Q: What does r2SCAN+rVV10 give for tetragonal Tl<sub>2</sub>Po<sub>2</sub>O<sub>5</sub> in I-4m2?
A: The lowest zone-center optical phonon frequency is -27 cm⁻¹ and the max. Gamma-point phonon frequency (incl. LO/TO splitting) is 670 cm⁻¹.

Q: What does r2SCAN+rVV10 give for Zn3Ge2Te5 in P3m1?
A: The lowest zone-center optical phonon frequency is 25 cm⁻¹, the max. Gamma-point phonon frequency (incl. LO/TO splitting) is 203 cm⁻¹ and the mean polar phonon frequency is 37 cm⁻¹.

Q: What does r2SCAN+rVV10 give for tetragonal ZnSb<sub>2</sub> in P4<sub>3</sub>2<sub>1</sub>2?
A: The lowest zone-center optical phonon frequency is 41 cm⁻¹ and the max. Gamma-point phonon frequency (incl. LO/TO splitting) is 201 cm⁻¹.

Q: What does r2SCAN+rVV10 give for ReTc5Sn2As12 in Cmc21?
A: The lowest zone-center optical phonon frequency is 79 cm⁻¹ and the max. Gamma-point phonon frequency (incl. LO/TO splitting) is 328 cm⁻¹.

Q: What does r2SCAN+rVV10 give for trigonal LaCaLiCl<sub>6</sub> in P3?
A: The lowest zone-center optical phonon frequency is 91 cm⁻¹, the max. Gamma-point phonon frequency (incl. LO/TO splitting) is 294 cm⁻¹ and the mean polar phonon frequency is 137 cm⁻¹.

Q: What does r2SCAN+D4 give for monoclinic LiGaC<sub>2</sub>N<sub>4</sub> in C2/m?
A: The lowest zone-center optical phonon frequency is 186 cm⁻¹ and the max. Gamma-point phonon frequency (incl. LO/TO splitting) is 2286 cm⁻¹.

Task: estimate the r2SCAN+rVV10 result for tetragonal HgK<sub>2</sub>F<sub>4</sub> in I4/mmm.
Answer: lowest zone-center optical phonon frequency -70 cm⁻¹ and max. Gamma-point phonon frequency (incl. LO/TO splitting) 463 cm⁻¹

Task: estimate the r2SCAN+rVV10 result for β-bismuth monoiodide in C2/m.
Answer: lowest zone-center optical phonon frequency 22 cm⁻¹, max. Gamma-point phonon frequency (incl. LO/TO splitting) 136 cm⁻¹ and mean polar phonon frequency 63 cm⁻¹

Task: estimate the r2SCAN+rVV10 result for K2AgSb in Cmcm.
Answer: lowest zone-center optical phonon frequency 57 cm⁻¹ and max. Gamma-point phonon frequency (incl. LO/TO splitting) 202 cm⁻¹

Q: What does r2SCAN+rVV10 give for BiCl3 in Pnma?
A: The lowest zone-center optical phonon frequency is 24 cm⁻¹ and the max. Gamma-point phonon frequency (incl. LO/TO splitting) is 315 cm⁻¹.

Q: What does r2SCAN+rVV10 give for tetragonal Al<sub>2</sub>TlRbTe<sub>4</sub> in I422?
A: The lowest zone-center optical phonon frequency is 18 cm⁻¹, the max. Gamma-point phonon frequency (incl. LO/TO splitting) is 342 cm⁻¹ and the mean polar phonon frequency is 20 cm⁻¹.

Task: estimate the r2SCAN+rVV10 result for Ac2SnTe4Se3 in Ama2.
Answer: lowest zone-center optical phonon frequency 12 cm⁻¹ and highest Γ-point phonon frequency without LO–TO splitting 179 cm⁻¹